Computed values

DFT-PBEsol gives CuAu-ordered AgInSe2 in P-4m2 (+3% biaxial strain in the (110) plane, other dimensions held) a strain energy of 15.40 meV atom⁻¹ and a half-trace of the in-plane stress tensor (compression negative) of 2.997 GPa.